formula  space group  system  theory  remark  result
zinc-blende GaP  F-43m  Tc on Ga's site, charge -1, spin 1/2, about C3v symmetry, nucleus: P with 1 Tc at 2.33 Å and 3 Ga at 2.34 Å, 2.33 Å from the atom with the most spin  DFT-HSE06  -  N↑ − N↓ in the atom's Voronoi cell 0.068 electrons; s-orbital spin population in the atom's PAW sphere 0.002 electrons; local p-channel spin population (PAW-sphere projection) 0.017 electrons; integrated d spin density inside the atomic PAW sphere 0.003 electrons
diamond cubic silicon  -  pair made of interstitial C and substitutional Au, net spin moment: 1 μB for charge 0, 0 μB for charge -1  DFT-HSE06  the spin is unsure; the same atoms are lower as another defect; may be a broken-symmetry spin state  (0/-) thermodynamic transition level above the valence band edge 0.59 eV; (0/-) thermodynamic transition level below the conduction band edge 0.55 eV
(101) surface of α-cristobalite SiO$_{2}$ with 4.9 Q³ silanols per nm²  -  reaction O-Si(NCO)3* + H2O → O-Si(NCO)2(OH)* + HNCO (co-reactant's ligand exchange; following O-H* + Si(NCO)4 → O-Si(NCO)3* + HNCO; the grafted Si is bonded to one O of the surface), A$_{cell}$ = 1.63 nm²  RPBE//r2SCAN+rVV10  not checked against measurements  ΔE$_{ads}$ of the pre-reaction complex (negative when bound) -0.39 eV; reaction energy with reactants and products at infinite separation -0.40 eV; reaction energy from separated reactants to separated products at the most favorable site found -0.47 eV; energy of the adsorbed products relative to the separated reactants, prior to desorption -0.47 eV; desorption energy E$_{des}$ of the gaseous product 0.07 eV
reaction Hf(NH3)Cp2Cl2* → Hf(NH3)Cp2Cl* + Cl* on Hf/N-terminated HfN(100)  -  -  RPBE//rev-vdW-DF2  no saddle, as the path falls straight to the products; the top lies below the separated reactants or products  energy barrier of the proposed pathway from the adsorbed reactant -0.07 eV
cobalt (Co)  Fm$\bar{3}$m, no. 225  isolated [110] nanowire with a diameter of 0.99 nm, made, 18 atoms per unit cell  r2SCAN on rescaled PBEsol geometries  a lower magnetic state may have been missed  DOS at E$_{F}$ 0.788 states/(eV atom)
a parallel bilayer of CdI2-type PbCl2 sliding from AbC AbC to AbC BcA stacking  -  sites lettered from the bottom, anions in capitals  DFT (LDA)  not checked against measurements; the LDA lacks long-range dispersion  interlayer binding energy (in AbC BcA stacking) 8.62 meV/Å²
(001)Si/Si$_{2}$N$_{2}$O structure  -  O vacancy (charge 0; 0.5 Å into the amorphous Si2N2O from the interface; nearest its centre are Si at 1.3 Å, Si at 1.3 Å and O at 2.0 Å) in a stack  PBEsol on HSE06 geometries  atoms' shifts narrowly missed their lab check; one small model of the interface  initial-state Si 2p binding energy shift due to the defect, for a single atom 3.0 Å from the defect centre 0.18 eV; initial-state N 1s binding energy shift due to the defect, for a single atom 3.2 Å from the defect centre 0.00 eV; change in Si 2p binding energy on introducing the defect (initial-state model, 2-atom average for the lower-valued of 2 kinds of site 3.4 Å from the defect centre) -0.02 eV; defect-induced chemical shift of the silicon 2p binding energy (initial state, one atom, higher-valued of 2 environments at 3.4 Å from the defect centre) 0.11 eV; initial-state Si 2p binding energy shift due to the defect, for a single atom 3.6 Å from the defect centre -0.02 eV; initial-state O 1s binding energy shift due to the defect, for a single atom 3.7 Å from the defect centre 0.02 eV
amorphous In-Zn oxide (In:Zn = 5:1)  -  O atom (bonded to 3 In and 1 Zn at 2.09 to 2.14 Å), defect-free, quenched sample 3  r2SCAN with semicore states  such values missed their lab check; a learned potential made the glass  ¹⁷O C_Q 1.73 MHz
HZO (HfZrO$_{4}$)  P2$_{1}$, no. 4  Ba replacing Hf, alloy with ordered site occupancies  DFT-HSE06  this charge state isn't settled  r$_{min}$(Ba–O), charge state q = -2 2.31 angstrom; displacement of Ba from the lattice site in charge state -2 0.17 angstrom
an In vacancy near the interface of Al2O3 on As-terminated In0.5Ga0.5As(001)  -  8.4 Å into the In0.5Ga0.5As from interface 2, the lower As-terminated (001) face of In0.5Ga0.5As against Al2O3, at a site bonded to 4 As  DFT-HSE06  one site in one model; a broken-symmetry spin state; this method missed its lab check  U_eff = E(q+1) + E(q−1) − 2E(q) at q = -2 0.26 eV
amorphous In-Ga-Zn oxide (In:Ga:Zn = 2:1:1)  -  O atom (bonded to 2 In and 1 Zn; 2.67 Å from the defect) at an O vacancy with one H 2.3 Å away (charge -1; as H on metal; the missing O was bonded to 1 In, 1 Ga and 1 Zn; the metals nearest to the vacant site are Ga at 1.6 Å, In at 1.8 Å, Zn at 2.6 Å, Zn at 2.9 Å and Ga at 3.4 Å)  HSE06 on r2SCAN geometries  such values missed their lab check; a learned potential made the glass; metals trap two of the electrons, and in HSE06 such forms are almost never as stable as charge +1  ¹⁷O C_Q 3.50 MHz
bare Ru(0001)  -  band of the skeletal bend at W bonded to five F and three Ru (mixed with the Ru-F stretch of F bonded to Ru and W; the lower in wavenumber of 2 such; one mode per cell) at the reacting site after the step WF6 → WF5* + F*, 1.0 nm² cell  DFT-PBEsol  not checked against measurements; the product may have lower forms  infrared intensity per cell for polarization perpendicular to the surface 10 km/mol